Calculated properties

According to HSE06, the Ca_Ga–Mg_Ga pair in GaN (charge -1, spin 1/2, about Cs symmetry, nucleus: N with 2 Ga at 1.93 Å, 1 Mg at 2.09 Å and 1 Ca at 2.23 Å, with the most spin) has an integrated p spin density inside the atomic PAW sphere of 0.522 electrons. At the HSE06 level, the F_O–N_O pair in anatase (TiO2) (charge +1, spin 1/2, about Cs symmetry, nucleus: Ti with 4 O at 1.81 to 1.98 Å, 1 N at 2.05 Å and 1 F at 2.12 Å, 2.05 Å from the atom with the most spin) (remark: this charge is never the stable one) shows an integrated p spin density inside the atomic PAW sphere of -0.001 electrons and a d contribution to the site's PAW-sphere spin magnetisation of 0.002 electrons. At the HSE06 level, Ga on Zr's site next to Ti on Zr's site in monoclinic ZrO2 (P21/c) (charge 0, spin 1/2, about C1 symmetry, nucleus: O with 1 Ga at 1.99 Å and 3 Zr at 2.22 to 2.40 Å, 2.59 Å from the atom with the most spin) (remark: a lower, rearranged state exists) shows an integrated p spin density inside the atomic PAW sphere of 0.046 electrons. At the HSE06 level, Mn_Si in sinoite (Si2N2O) (charge -2, spin 5/2, about C1 symmetry, nucleus: N with 2 Si at 1.64 Å and 1 Mn at 2.02 Å, 2.02 Å from the atom with the most spin) shows an integrated p spin density inside the atomic PAW sphere of 0.016 electrons. According to HSE06, the Nb_Hf–Si_Hf pair in monoclinic HfO2 (P2_1/c) (charge -2, spin 1/2, about C1 symmetry, nucleus: O with 1 Si at 1.70 Å and 2 Hf at 2.11 to 2.15 Å, 4.55 Å from the atom with the most spin) (remark: may be spin-contaminated) has an integrated p spin density inside the atomic PAW sphere of -0.032 electrons. At the HSE06 level, the Hf_Si–P_Si pair in beta-Si3N4 (P6_3/m) (charge 0, spin 1/2, about C1 symmetry, nucleus: N with 3 Si at 1.73 to 1.76 Å, 3.17 Å from the atom with the most spin) (remark: this charge is never the stable one) shows an integrated p spin density inside the atomic PAW sphere of 0.026 electrons. According to HSE06, Al on La's site next to Ge on La's site in hexagonal La2O3 (P-3m1) (charge 0, spin 1/2, about C1 symmetry, nucleus: O with 5 La at 2.46 to 2.87 Å, 2.96 Å from the atom with the most spin) (remark: this charge is never the stable one) has an integrated p spin density inside the atomic PAW sphere of 0.039 electrons. According to HSE06, the C_Al–Ga_Al pair in α-Al2O3 (R-3c) (charge 0, spin 1/2, about C1 symmetry, nucleus: O with 1 C at 1.38 Å, 2 Al at 1.95 to 2.15 Å and 1 Ga at 2.23 Å, 1.38 Å from the atom with the most spin) (remark: this charge is never the stable one) has an integrated p spin density inside the atomic PAW sphere of 0.041 electrons.